p(2×2)-reconstructed Si(100) slab (initially adsorbate-free, tilted dimers) with HBr added at an areal density of 5.1 nm⁻², recoil ejection of SiHBr from the surface, SiHBr group with 2 Si–Si bonds to the solid and its Si at 2.12 Å below the outermost atom, launched as a whole with 10.37 eV along the outward normal, 1.18 nm² surface cell, T = 0 K, single trajectory
functional: r2SCAN molecular dynamics
kinetic energy of the SiHBr centre-of-mass motion normal to the surface after 13.53 fs: 9.37 eV
kinetic energy of the SiHBr centre-of-mass motion normal to the surface after 26.5 fs: 7.65 eV
kinetic energy of the SiHBr centre-of-mass motion normal to the surface after 39.7 fs: 6.01 eV
kinetic energy of the SiHBr centre-of-mass motion normal to the surface after 57.3 fs: 4.27 eV
kinetic energy of the SiHBr centre-of-mass motion normal to the surface after 74.9 fs: 3.33 eV
kinetic energy of the SiHBr centre-of-mass motion normal to the surface after 96.9 fs: 2.64 eV

ferroelectric orthorhombic HfO$_{2}$, $\mathrm{Ta_{Hf}}$-$\mathrm{Sc_{Hf}}$ complex, +1 charge state, S = 1/2, symmetry close to C1
functional: DD-PBE0 on HSE06 geometries
remark: the electron may be partly the host's own
N↑ − N↓ summed over all Hf atoms: -0.03 electrons
N↑ − N↓ summed over all O atoms: 1.04 electrons
N↑ − N↓ summed over all Sc atoms: -0.01 electrons
N↑ − N↓ summed over all Ta atoms: 0.00 electrons

β-Ga2O3 [C2/m], In on Ga's site next to a vacancy of Ga, charge -1, spin 1, on the Ga site with 4 O at a mean 1.84 Å and the Ga site with 6 O at a mean 2.00 Å, about Cs symmetry, nucleus: O with 2 Ga at 1.98 Å, with the most spin
functional: r2SCAN on HSE06 geometries
remark: in a test radical the isotropic part was over 25% off the all-electron value
¹⁷O isotropic hyperfine coupling constant: -51.3 MHz
electron–nuclear dipolar coupling constant T for ¹⁷O (A∥ = A$_{iso}$ + 2T): -65.1 MHz

amorphous gallium zinc oxide with an atomic Ga:Zn ratio of 1:1, O atom (bonded to 1 Ga and 2 Zn; to 1 Ga and 3 Zn without the defect; 2.98 Å from the defect) at an O vacancy (charge +2; the missing O was bonded to 1 Ga and 2 Zn; nearest metals Ga at 2.3 Å, Zn at 2.4 Å, Zn at 2.9 Å, Ga at 2.9 Å and Ga at 3.1 Å)
functional: HSE06 on r2SCAN geometries
remark: such values missed their lab check; a learned potential made the glass; the sign means little, as η is near 1
C_Q (e²qQ/h) of ¹⁷O: 3.73 MHz

low-cristobalite SiO$_{2}$(101) carrying 4.9 single (Q³) SiOH groups per 100 Å², reaction O-GaMe2* + tBuOH → O-GaMe(OtBu)* + CH4 (co-reactant's ligand exchange; following O-H* + GaMe3 → O-GaMe2* + CH4; the grafted Ga is bonded to one O and one OH of the surface), simulation box cross-sectional area: 1.63 nm2
functional: HSE06-D3(BJ)//r2SCAN+rVV10
calculated thin-slab E$_{g}$ including surface states prior to reaction: 6.05 eV
position of the slab's highest filled level on the vacuum scale prior to the reaction step: -7.37 eV
lowest unoccupied orbital energy of the unreacted slab on the vacuum scale: -1.32 eV
calculated thin-slab E$_{g}$ at the TS including surface states: 6.74 eV
calculated band gap of the thin slab after the reaction step (surface states included, any gas-phase product removed): 6.92 eV
post-reaction HOMO level of the slab relative to E$_{vac}$ (any gaseous by-product removed): -7.93 eV

monoclinic-phase (001) HfO$_{2}$ on top of a-SiO$_{2}$, Si atom (bonded to 5 O at 1.65 to 1.83 Å; 2.3 Å from the defect's centre; 1.1 Å into the amorphous SiO2 from the interface) at interstitial H (charge +1; 1.5 Å into the amorphous SiO2 from the interface) in a stack
functional: HSE06 ΔSCF
remark: atoms' shifts narrowly missed their lab check; one small model of the interface; the frozen core made Si's shifts 12% too large in test molecules
Si 2p XPS peak shift toward higher binding energy from the average position inside the amorphous SiO$_{2}$ before the defect is introduced: 0.19 eV

wurtzite AlN, $\mathrm{Sc_{Al}}$-$\mathrm{B_{Al}}$ complex, charge 0, C1 symmetry, local vibrational mode: the 2nd highest of 2, mostly of atoms other than the defect's B, in a phonon gap
functional: r²SCAN
fraction of the mode's kinetic energy on one N atom 1.62 Å from the defect B atom: 0.14
kinetic energy fraction of the mode localized on a N atom near the defect: 0.12
fraction of the mode's kinetic energy on one N atom 1.73 Å from the defect B atom: 0.10
fraction of the mode's kinetic energy on one N atom 1.66 Å from the defect B atom: 0.05
KE(defect B)/KE(mode): 0.05
fraction of the mode's kinetic energy on one N atom 1.68 Å from the defect B atom: 0.03

aqueous equilibrium [Ce(H$_{2}$O)$_{8}$]³⁺ + C$_{6}$H$_{6}$NO$_{6}$³⁻ ⇌ [Ce(C$_{6}$H$_{6}$NO$_{6}$)(H$_{2}$O)$_{5}$] + 3 H$_{2}$O, ligand, in any protonation state: nitrilotriacetate
functional: r2SCAN-D4/SMD//B3LYP-D4 with no outer waters
remark: the same calculation in ωB97M-V/SMD missed its lab check; the method's mean absolute error on like measurements is 10.1 log units; Ce's f orbital was held fixed, which can move it by several kJ/mol
log10 of the complex formation constant at 25 °C: 29.5

clean m-ZrO$_{2}$($\bar{1}$11), Ti atom (in C9H21O3Ti; bonded to 3 O, and to 2 O of the surface) of reacted Ti(OiPr)4 (split into C9H21O3Ti (on O and Zr) and C3H7O (on Zr)), adsorbed at a surface density of 0.56 × 10¹⁴ per cm²
functional: r2SCAN ΔSCF on r2SCAN+rVV10 geometries
remark: not checked against measurements; other products may be lower; less sure, as electrons probably drifted into a level that the hole pulls down; less sure for a transition metal in a compound
core-level Ti 2p3/2 binding-energy shift (relative to Ti bonded to 4 O in gaseous Ti(OiPr)4): 0.34 eV
final-state (screening) part of the Ti 2p3/2 shift (relative to Ti bonded to 4 O in gaseous Ti(OiPr)4): -1.28 eV

gas-phase reaction BBr$_{2}$I + HI → BBrI$_{2}$ + HBr
functional: CCSD(T)//ωB97X-D3(BJ)
Δ$_{r}$H(298 K): 11.9 kJ/mol

diamond-cubic Ge [Fd$\bar{3}$m, No. 227], $\mathrm{Al_{Ge}}$-$\mathrm{Al_{Ge}}$ complex, M$_{tot}$ = 1 μ_B at q = -1, M$_{tot}$ = 0 μ_B at q = -2
functional: HSE06 + one-dimensional multiphonon theory
remark: the pair isn't bound at some charges; from an extrapolated curve; such values missed their lab check badly, and real capture can be far faster
direct multiphonon hole capture cross-section at 300 K, charge state -2: 4.2e-14 cm²
direct multiphonon hole capture cross-section at 150 K, charge state -2: 1.9e-14 cm²
direct multiphonon hole capture cross-section at 450 K, charge state -2: 6.2e-14 cm²
direct multiphonon rate coefficient for hole capture at T = 300 K into the defect with initial charge q = -2: 7.9e-07 cm³/s
thermal activation energy of σ$_{p}$ near 300 K, hole capture by the defect in charge state -2: 0.03 eV

an extra C atom in amorphous Ti35Si22N43, mean over cells
functional: r2SCAN on a learned potential's geometries
remark: a learned potential made the glass
mean jump length along the easiest percolating path: 1.3 Å

acid dissociation [Au(C$_{3}$H$_{3}$O$_{4}$)(H$_{2}$O)$_{3}$]²⁺ ⇌ [Au(C$_{3}$H$_{3}$O$_{4}$)(OH)(H$_{2}$O)$_{2}$]⁺ + H⁺ in water, ligand, in any protonation state: malonate
functional: ωB97M-V/SMD//B3LYP-D4 with no outer waters and a literature proton hydration energy
remark: this method missed its lab check; the method's mean absolute error on like measurements is 4.1 log units
pKa (25 °C): -13.6
standard reaction Gibbs energy at 25 °C: -77.4 kJ/mol

h-BN [P6$_{3}$/mmc, No. 194], $\mathrm{V_{B}}$-$\mathrm{N_{B}}$ complex, at the measured lattice, charge -2, spin 1/2, about C1 symmetry, nucleus: N with 1 N at 1.42 Å and 2 B at 1.46 to 1.52 Å, 1.42 Å from the atom with the most spin
functional: r2SCAN on HSE06 geometries
remark: in a test radical the isotropic part was over 25% off the all-electron value
isotropic ¹⁴N hfcc: -2.89 MHz
nitrogen-14 anisotropic hyperfine parameter (A∥ − a)/2: 2.04 MHz

metathesis reaction MoF$_{5}$ + SiH$_{2}$Cl$_{2}$ → MoHF$_{4}$ + SiHCl$_{2}$F in the gas phase
functional: ωB97X-D3(BJ)
bond length r(Mo–F) (reactant 1, reacting bond): 1.81 Å
Mayer bond order of the reacting Mo-F bond in the first reactant: 0.96
Hirshfeld charge q_Mo in reactant 1: 1.08 e
Si–H interatomic distance for the bond undergoing reaction in the second reactant: 1.47 Å
second-reactant Mayer bond order for the Si–H bond that undergoes reaction: 0.94
Hirshfeld partial charge on the Si atom of the second reactant: 0.35 e

polar orthorhombic (Pca21) HfO2 with Al on 6.25% of the cation sites and Ta on 6.25% of the cation sites, (001) film at -2% biaxial strain, one quasi-random Hf28Al2Ta2O64 cell, uniform polarization reversal with the polar and spacer layers swapping roles
functional: HSE06 on r2SCAN+rVV10 geometries
calculated electronic band gap (at the transition state): 5.4 eV

Si dangling bond (backed by one Ge, one O and one Si) with B in place of the Si near the interface of SiO2 on Si0.5Ge0.5(001) strained to Si, located in Si$_{0.5}$Ge$_{0.5}$, interface 2 at a distance of 0.7 Å
functional: r²SCAN
remark: one site in one model; not checked against measurements
passivation reaction energy (negative if exothermic) exchanging atoms with α-rhombohedral B and Si (Fermi level at mid-gap of Si0.5Ge0.5): -0.47 eV

cubic Sc$_{2}$O$_{3}$ [Ia$\bar{3}$, No. 206], $\mathrm{H_{i}}$-$\mathrm{Zr_{Sc}}$ complex, most stable configuration of each charge state
functional: DD-r2SCAN
remark: the pair may not be bound; not checked against measurements
lowest principal elastic dipole moment at charge +2 and E$_{F}$ = E$_{v}$ (positive sign: defect expands the lattice): 3.5 eV
median eigenvalue of P$_{ij}$ for q = +2 and E$_{F}$ = E$_{v}$ (positive = lattice expansion): 5.9 eV
elastic dipole tensor, max. principal value (q = +2, E$_{F}$ at VBM, > 0 for expansion): 8.2 eV

amorphous gallium zinc oxide with an atomic Ga:Zn ratio of 2:1, O atom (neighbours Ga at 1.89 Å (which has 3 O), Ga at 1.89 Å (4 O), Zn at 1.95 Å (4 O); 3.06 Å from the defect) at an O vacancy (charge 0; the missing O was bonded to 3 Ga; nearest metals Ga at 1.3 Å, Ga at 1.8 Å, Ga at 2.9 Å, Zn at 3.4 Å and Ga at 3.5 Å), convolved with a 1 eV broadening function, energies calibrated on the observed peak of ZnO
functional: r2SCAN with a full core hole
remark: not checked against measurements; a learned potential made the glass; includes a lasting rearrangement of the glass
σ$_{peak}$ (O K-edge absorption, 1st of 4 peaks): 1.05 Mb
O K-edge XANES peak height (absolute cross section, 2nd of 4 peaks): 1.17 Mb
O K-edge absorption cross section at the 3rd of 4 peaks: 0.40 Mb
O K-edge XAS intensity at the top of peak 4 of 4 (as a cross section): 0.41 Mb

the gas-phase dissociative electron attachment e⁻ + Ni(OH)(dmamp) → Ni(dmamp)⁻ + OH, dmamp: 1-dimethylamino-2-methyl-2-propoxo
functional: PBE0-D3(BJ)//ωB97X-D3(BJ)
remark: not checked against measurements; a ground state's spin is unsure
thermochemical threshold at 0 K: 3.76 eV

B1 MgO, $\mathrm{Li_{Mg}}$-$\mathrm{B_{Mg}}$ complex, charge +1, spin 1/2, about Cs symmetry, nucleus: B with 3 O at 1.39 to 1.42 Å, 2 Mg at 2.41 Å and 1 Li at 2.44 Å, part of the defect, 2.79 Å from the atom with the most spin
functional: r2SCAN on HSE06 geometries
remark: HSE06, which gave the structure, may spread the hole too far
boron-11 quadrupole coupling constant (QCC): 3.45 MHz
N↑ − N↓ in the atom's Voronoi cell: -0.002 electrons

amorphous In-Ga oxide (In:Ga = 1:1), hydroxyl's O at interstitial H (charge +1)
functional: r2SCAN with a full core hole
remark: such values missed their lab check; a learned potential made the glass; some sites include a lasting rearrangement of the glass
site-averaged O K-edge XANES onset energy (32 sites, 0.25 Mb cross-section criterion, 1 eV broadening, energy scale aligned with the measured ZnO peak): 533.40 eV
lowest site-resolved O K-edge NEXAFS onset (32 sites, threshold of 0.25 Mb, spectra broadened by 1 eV and calibrated to the experimental peak of ZnO): 532.42 eV
onset energy E$_{onset}$ of the O K absorption edge at 0.25 Mb (largest of 32 site values, 1 eV broadening, calibrated against the measured ZnO peak): 534.24 eV
1σ(E$_{onset}$) for O K-edge absorption over 32 sites: 0.43 eV
mean O K-edge absorption onset over the 5 sites bonded to 2 In (cross-section threshold 0.25 Mb, 1 eV broadening, calibrated to the measured ZnO peak): 532.99 eV
average O K-edge NEXAFS onset energy (9 sites each bonded to 2 In and 1 Ga, 0.25 Mb cross-section criterion, 1 eV broadening, aligned using the experimental ZnO peak): 533.65 eV

the reaction Ru(dmbd)(CO)2* → Ru(dmbd)(CO)* + CO* on Ru(10-15), dmbd: 2,3-dimethylbutadiene
functional: harmonic transition-state theory on RPBE//rev-vdW-DF2
remark: the path may not begin at the reactant's pose; no saddle, as the path falls straight to the products
log10 of the reverse reaction rate per site in s⁻¹ at unit coverages and 300 °C: 13.1

amorphous In-Ga-Zn oxide (In:Ga:Zn = 1:3:6), O atom (of a hydroxyl; neighbours Zn at 1.97 Å (which has 4 O), Zn at 2.07 Å (4 O), In at 2.34 Å (6 O); H at 0.993 Å; 0.99 Å from the defect) at interstitial H (charge +1; as a hydroxyl; nearest metals Zn at 2.3 Å, Zn at 2.4 Å, Zn at 2.5 Å, Zn at 2.6 Å and In at 2.8 Å)
functional: LAK with a full core hole on r2SCAN geometries
remark: such values missed their lab check; a learned potential made the glass; includes a lasting rearrangement of the glass
O K-edge absorption onset shift relative to the same atom without the defect: 1.74 eV
shift in the center of gravity of the O K-edge absorption relative to the same atom without the defect: 1.43 eV

bare W(110), Cl atom (in Cl2Nb; bonded to Nb, and to W of the surface; one of 2 alike) of reacted NbCl5 (split into Cl2Nb (on W) and 3 × Cl (on W)), coverage 0.88 per nm²
functional: RPBE ΔSCF on r2SCAN+rVV10 geometries
remark: its lab check passed, but had no case like this; other products may be lower
Cl 2p3/2 core-level binding energy (CLBE, Fermi-level reference, aligned to one measured peak): 199.11 eV

pre-reaction complex of the gas-phase oxidative addition NiCl$_{2}$ + CH$_{3}$OH → NiH(CH$_{3}$O)Cl$_{2}$, triplet electronic state
functional: PW6B95-D3(BJ)//ωB97X-D3(BJ)
remark: not checked against measurements
enthalpy at 298 K with respect to the infinitely separated reactants: -87.5 kJ/mol

Ti transport along the Σ9 (221) symmetric [1$\bar{1}$0]-tilt grain boundary in face-centered cubic Ir
functional: r²SCAN
remark: this method missed its lab check
activation energy Q for diffusion parallel to [1$\bar{1}$0], incl. any defect formation: 3.03 eV
activation energy Q for diffusion parallel to [11$\bar{4}$], incl. any defect formation: 3.54 eV
activation energy difference relative to bulk diffusion, along the easiest direction: -1.40 eV
E$_{a}$,gb(min) − E$_{a}$,bulk + ΔE$_{seg}$: -1.63 eV

wurtzite GaN [P6$_{3}$mc, No. 186], $\mathrm{Be_{i}}$-$\mathrm{Li_{Ga}}$ complex, charge +1, spin 1/2, about Cs symmetry, nucleus: N with 1 Li at 1.93 Å and 3 Ga at 1.95 to 2.03 Å, with the most spin
functional: r2SCAN on HSE06 geometries
remark: in a test radical the isotropic part was over 25% off the all-electron value
isotropic ¹⁴N hfcc: 41.5 MHz
nitrogen-14 anisotropic hyperfine parameter (A∥ − a)/2: 30.4 MHz

single Ti atom adsorbed on the Cu(110) surface at a biaxial tensile strain of 1.5%
functional: r2SCAN+rVV10
remark: the adatom is metastable, as it's lower once it enters or rearranges the surface
shortest distance to an Cu atom at the most stable adsorption site: 2.47 Å
adatom height at the lowest-energy site, relative to the outermost atom of the clean surface: 1.27 Å
Bader charge at the most stable site: 1.05 e
absolute value of the Hirshfeld-projected spin moment on the adatom, most stable site: 1.67 Bohr magnetons

BH$_{3}$(ads) → BH$_{2}$(ads) + H(ads) on Rh(211) at a B precoverage of 10.3 nm⁻², slab area 1.07 × 10⁻¹⁴ cm² per cell
functional: harmonic transition-state theory on RPBE//rev-vdW-DF2
log10 k$_{fwd}$ (s⁻¹) at 200 °C: 11.2
log10 k$_{fwd}$ (s⁻¹) at 300 °C: 11.7
log10 k$_{fwd}$ (s⁻¹) at 400 °C: 12.0
log10 of the reverse reaction rate per site in s⁻¹ at unit coverages and 300 °C: 7.2
log10 of the reactive uptake coefficient per gas-surface collision at T = 300 °C: 0.0

4H-SiC, $\mathrm{C_{i}}$-$\mathrm{S_{C}}$ complex, 4H polytype, charge +1, spin 1/2, on the hexagonal site of C, about C1 symmetry, nucleus: C with 4 Si at 1.86 to 1.89 Å, 2.91 Å from the atom with the most spin
functional: DD-PBE0 on HSE06 geometries
¹³C Fermi contact term a: 22.1 MHz
¹³C anisotropic hyperfine parameter b (A∥ = a + 2b): 2.69 MHz
N↑ − N↓ in the atom's Voronoi cell: 0.026 electrons

lattice diffusion of C in fcc Au
functional: r²SCAN
remark: this method missed its lab check
migration energy of the C interstitial: 0.52 eV